{"formula": "gaseous Si(NMe2)(NEtMe)", "case": "name: (dimethylamido)(ethylmethylamido)silicon", "xc": "ωB97M-V//ωB97X-D3(BJ)", "remark": "not checked against measurements", "adiabatic ionisation energy [eV]": 7.45}
{"formula": "isolated system of one neutral iron atom and one neutral silver atom", "case": "lowest-energy electronic solution found, interaction potential in units of the bare nucleus–nucleus Coulomb energy", "xc": "scalar-relativistic r2SCAN", "remark": "not checked against measurements", "screening function of the repulsive pair potential at 0.3 Å": 0.134, "screening function of the repulsive pair potential at 0.35 Å": 0.105, "screening function of the repulsive pair potential at 0.4 Å": 0.0834, "screening function of the repulsive pair potential at 0.45 Å": 0.0674, "screening function of the repulsive pair potential at 0.5 Å": 0.0551, "screening function of the repulsive pair potential at 0.6 Å": 0.0352}
{"formula": "bare Ru(0001) surface", "case": "N atom (in C2H6N; bonded to 2 C, and to 2 Ru of the surface) of the adsorbed product of the step Ta(NMe2)5 → Ta(NMe2)4* + NMe2*, at a coverage of 0.99/nm²", "xc": "r2SCAN ΔSCF on r2SCAN+rVV10 geometries", "remark": "not checked against measurements; the product may have lower forms", "shift in nitrogen 1s binding energy from the mean value for inequivalent nitrogen atoms bonded to 2 C and Ta in gaseous pentakis(dimethylamino)tantalum, after addition of the adsorbate-free surface's work function [eV]": 0.77, "initial-state part of the N 1s shift (relative to N bonded to 2 C and Ta in gaseous Ta(NMe2)5, the mean over its unlike such atoms, after adding the adsorbate-free surface's work function) [eV]": 3.15, "final-state (screening) part of the N 1s shift (relative to N bonded to 2 C and Ta in gaseous Ta(NMe2)5, the mean over its unlike such atoms, after adding the adsorbate-free surface's work function) [eV]": -2.38}
{"formula": "amorphous Ta2O5 with 4.7×10¹⁴ OH/cm²", "case": "reaction [C5H7O2]* + Hf(NMe2)4 → NMe2* + [C5H7O2]Hf(NMe2)3* (Hf(NMe2)4 = tetrakis(dimethylamido)hafnium) at a full inhibitor layer of acetylacetone (enol) (bound by Hacac + OH* → C5H7O2* + H2O; 3.1 per nm²), 1.27 nm² periodic slab model", "xc": "optB88-vdW//r2SCAN+rVV10", "remark": "not checked against measurements; a product has no bond to the surface, and might desorb; one patch of a glass that a learned potential made; other bonds change too; the slab has a lower form", "final-state energy with products adsorbed, relative to reactants at infinite separation [eV]": -1.16}
{"formula": "Ru substituting for Mo in free-standing monolayer 2H-MoTe2", "xc": "r2SCAN+rVV10", "charge state with the lowest formation energy at midgap EF [e]": 0.00}
{"formula": "TiO2 (rutile)", "case": "epitaxial (001) film, +3% misfit strain, I-4 phase, ideal rutile frame with a ≤ b", "xc": "PBEsol", "remark": "the same calculation in r2SCAN+rVV10 missed its lab check; r2SCAN+rVV10 missed a lab check of how strain shifts anatase's soft mode; undoped rutile TiO2 comes out much too soft", "soft-mode wavenumber along a [cm-1]": 115, "wavenumber of the soft transverse optical phonon polarised along b [cm-1]": 115, "soft-mode frequency along the c axis [cm-1]": 131, "soft-mode dielectric strength normalised to the sum over all polar phonons (E ∥ a)": 0.53, "relative weight of the soft mode in the phonon part of the permittivity (E ∥ b)": 0.53, "ratio of the soft-mode dielectric strength to the ionic permittivity along c": 0.27}
{"formula": "gaseous GeH3F", "xc": "PBE0-D3(BJ)", "molecular dipole moment [D]": 2.23, "orbital energy of the HOMO [eV]": -9.70, "calculated ΔE_HOMO-LUMO [eV]": 9.14, "zero-point vibrational energy (ZPVE) [kJ mol⁻¹]": 66.5, "standard absolute molar entropy, 298 K [J/(mol K)]": 252, "harmonic vibrational frequency of the most intense IR band [cm-1]": 2183}
{"formula": "a-Al2O3/a-InGaZn4O7 interface with a nearby oxygen vacancy", "case": "1.9 Å into the amorphous Al2O3 from interface 1, total charge +2, reaction: H in the O vacancy + H on a nearby anion → the vacancy + H2", "xc": "HSE06 + transition-state theory with a kT/h prefactor", "remark": "one path at one site in one model; the reactants have a lower arrangement; not checked against measurements", "lg(kf/s⁻¹), ZPE-corrected, at 125 °C": 7.1, "lg(kf/s⁻¹), ZPE-corrected, at 400 °C": 9.7}